rev-vdW-DF2 gives the band of the bend of SiH bonded to two Ge (mixed with the bend of H bonded to two Si; the lower in wavenumber of 2 such; one mode per cell) at the reacting site after the step H* + H* → H2(g) (with both atoms from the first of two neighbouring top atoms that aren't dimerised (SiH-H and SiH-H); each site atom also has an outer H) on H-covered Ge(001)-2×1, with its top layer of Si (2.6 nm² cell) (remark: not checked against measurements; the product may have lower forms) an IR intensity per cell with the field normal to the surface of 0.0 km/mol.
scalar-relativistic r2SCAN gives a single gas-phase pair of neutral O and Ti atoms (lowest electronic state found) an ε_HOMO(R = 0.4 Å) of -1.30 eV, an ε_HOMO(R = 0.45 Å) of -3.10 eV, an ε_HOMO(R = 0.5 Å) of -3.10 eV, an ε_HOMO(R = 0.6 Å) of -2.96 eV, an ε_HOMO(R = 0.7 Å) of -2.79 eV and an ε_HOMO(R = 0.8 Å) of -2.76 eV.
HSE06-D3(BJ)//r2SCAN+rVV10 predicts that the reaction O-H* + Hf(MeCp)2Me(OMe) → O-Hf(MeCp)2(OMe)* + CH4 (Hf(MeCp)2Me(OMe) = methoxo(methyl)bis(methylcyclopentadienyl)hafnium) on amorphous MoO3 with 4.1 OH/nm² (model of the native oxide on Mo) (1.46 nm² cell) (remark: r2SCAN+rVV10 missed its lab check on barriers; a lower, reacted state exists; an electron probably moves on adsorption; from a constrained structure, not a true saddle; one patch of a glass that a learned potential made) has a ΔE‡ (from the adsorbed state) of 0.99 eV.
r2SCAN meta-GGA gives an O atom (bonded to 2 In, 1 Ga and 1 Zn; 3.21 Å from the defect) at interstitial H (charge -1; as a hydroxyl; nearest metals Zn at 2.6 Å, In at 2.7 Å, In at 2.7 Å, Ga at 3.0 Å and Ga at 3.3 Å) in low-density amorphous InGaZnO4 (5.24 g/cm³) (remark: not checked against measurements; a learned potential made the glass; metals trap two of the electrons, and in HSE06 such forms are almost never as stable as charge +1; includes a lasting rearrangement of the glass; without the cell's charged background, about 0.2 eV higher per unit of positive charge; with the core hole its sign may differ) an initial-state O 1s core-level shift (CLS) from the mean O binding energy in the defect-free film of -0.23 eV and an initial-state O 1s core-level shift (CLS) from the same atom's binding energy in the pristine structure of -0.32 eV.
CCSD(T)//ωB97X-D3(BJ) gives the gas-phase electron-impact dissociative ionization e + MnO3Cl → MnO2Cl⁺ + O + 2e (remark: not checked against measurements; some of this molecule's thresholds have a large triples correction) a reaction threshold energy from thermochemistry at 0 K of 15.06 eV.
PBEsol on HSE06 geometries predicts that a defect pair of substitutional N on the C site and substitutional F on the C site in 4H-carborundum (4H polytype, charge +1, spin 1/2, on the hexagonal site of C and the quasi-cubic site of C, about C1 symmetry, nucleus: Si with 3 C at 1.87 to 1.99 Å, 3.11 Å from the atom with the most spin) (remark: this charge is never the stable one; rough, as it's sensitive to the k-mesh; the isotropic part lacks core polarization) has a ²⁹Si isotropic hyperfine coupling constant of 16.5 MHz and an axial spin-dipolar term b of the ²⁹Si A-tensor (A∥ = a_iso + 2b) of -3.89 MHz.
r2SCAN+rVV10 gives an N atom (bonded to C) of gaseous hydrogen cyanide (HCN) (isolated molecule) a d(N–C) of 1.15 Å.
r2SCAN meta-GGA predicts that STHs (O-O peroxide defect, q = +2) in a-In-Ga-O (In/Ga = 1/2) (mean over sites at the top of the valence band) (remark: a learned potential made the glass; not checked against measurements, and a related check on crystals missed) has a transition level ε(2+/0) measured down from the CBM of 1.58 eV and a transition level ε(2+/0) measured from the VBM of 0.26 eV.
r2SCAN meta-GGA gives a defect pair of substitutional Ge on the Al site and substitutional C on the N site in w-aluminium nitride (charge 0, atom: Al with 3 N at 1.90 to 1.91 Å and 1 C at 1.92 Å, 1.9 Å from the defect) an Al Bader charge q (ground state) of 2.39 e and a Bader charge difference Δq of Al (defective minus pristine crystal) of -0.02 e.
r2SCAN+rVV10 gives Cu(111) slab, initially bare, with F surface coverage of 4.6 atoms per square nanometre (0.66 nm² cell) (remark: from a provisional projection) an average back-bond ICOHP to Cu before surface modification (bonds that stay intact, surface Cu that receives 1 added F) of -0.86 eV and an avg. ICOHP (Cu–Cu back bonds, intact), after modification, surface Cu bound to 1 added F of -0.79 eV.
r2SCAN meta-GGA gives Ir on Ni's site in amorphous Ni50Zr50 (mean over sites) (remark: not checked against measurements; a learned potential made the glass; only 2 sites gave a value; sites were chosen for an easy hop of the host's atom) a defect-pair binding energy with a neighbouring V_Ni (positive: attractive, negative: repulsive) of 0.10 eV and a vacancy-mediated migration barrier into an adjacent Ni vacancy of 0.38 eV.
PBEsol ΔSCF on r2SCAN+rVV10 geometries gives an Al atom (bonded to 3 C, and to 3 Mo of the surface) of intact adsorbed AlMe3 on adsorbate-free Mo (110) facet (coverage 0.89 per nm²) (remark: not checked against measurements; at best metastable, as a reacted form is lower) a core-level Al 2p3/2 binding-energy shift (relative to Al bonded to 3 C in gaseous AlMe3, after adding the adsorbate-free surface's work function) of -2.38 eV.
r2SCAN meta-GGA gives an H atom (of a hydroxyl; nearest O at 0.982 and 1.91 Å; its O has In at 2.24 Å (which has 6 O), In at 2.31 Å (5 O), In at 2.33 Å (6 O)) at interstitial H (charge -1; as a hydroxyl; nearest metals In at 2.4 Å, In at 2.6 Å, In at 2.6 Å, Ga at 2.7 Å and In at 3.0 Å) in In-Ga-Zn oxide (amorphous, 5:1:3 metal atomic ratio) (remark: such values missed their lab check, which had only other elements; a learned potential made the glass; the structure isn't a minimum in HSE06; it may ionize in a larger cell; metals trap two of the electrons, and in HSE06 such forms are almost never as stable as charge +1) a ²H C_Q of 0.247 MHz and an EFG asymmetry parameter η of 0.02.
harmonic transition-state theory on RPBE//rev-vdW-DF2 gives the reaction CHCHC* → CCHC* + H* on Rh(111) precovered with 4.0 C per nm² (1.01 nm² cell) (remark: the layer rearranges into a higher form than its reference, and a lower one may exist) a log₁₀ of the forward rate constant k_f (s⁻¹) at 200 °C of 5.7, a log₁₀ of the forward rate constant k_f (s⁻¹) at 300 °C of 7.0, a log₁₀ of the forward rate constant k_f (s⁻¹) at 400 °C of 7.9 and a log10(k_rev/s⁻¹) at 300 °C, per site at unit coverages of 9.1.
r2SCAN-D4//ωB97X-D3(BJ) predicts that the gas-phase electron-impact dissociative ionization e + BF(NH2)2 → B(NH2)2⁺ + F + 2e (remark: not checked against measurements) has a reaction threshold energy from thermochemistry at 0 K of 12.98 eV.
DFT-LDA gives wurtzite Al0.67Sc0.33N with Zn on 8.33% of the cation sites and O on 8.33% of the anion sites (stress-free, one quasi-random Al28Sc16Zn4N44O4 cell) (remark: the same calculation in r2SCAN+rVV10 missed its lab check) a kt² of 29.3 %.